DFT results

Q: What does DD-PBE0 on HSE06 geometries give for Cu on Zn's site next to Mg on Zn's site in wurtzite ZnO (P63mc) (charge +1, spin 1, about C1 symmetry, nucleus: Cu with 4 O at 1.89 to 1.90 Å, part of the defect and with the most spin) (remark: transition-metal guests' couplings missed their lab check; the orbital term is left out, and may be large)?
A: The ⁶³Cu anisotropic hyperfine constant b (A∥ = a + 2b) is 42.0 MHz.

Q: What does r2SCAN on HSE06 geometries give for a substitutional copper impurity in diamond-cubic germanium (Fd-3m) (at the measured lattice, charge -1, spin 1, about C3v symmetry, nucleus: Cu with 4 Ge at 2.31 to 2.35 Å, part of the defect and with the most spin) (remark: transition-metal guests' couplings missed their lab check; the ground state is unsure; probably depends on the cell's size; sensitive to the k-mesh; rough, as it's sensitive to the k-mesh; the orbital term is left out, and may be large)?
A: The ⁶³Cu anisotropic hyperfine constant b (A∥ = a + 2b) is -24.1 MHz.

Task: estimate the DD-PBE0 on HSE06 geometries result for a barium dopant on a hafnium site next to copper at an interstitial site in m-hafnium oxide (charge 0, spin 1/2, about C1 symmetry, nucleus: Cu with 4 O at 1.90 to 1.93 Å and 2 Hf at 2.55 to 2.56 Å, part of the defect and with the most spin) (remark: transition-metal guests' couplings missed their lab check; the orbital term is left out, and may be large).
Answer: ⁶³Cu anisotropic hyperfine constant b (A∥ = a + 2b) -248 MHz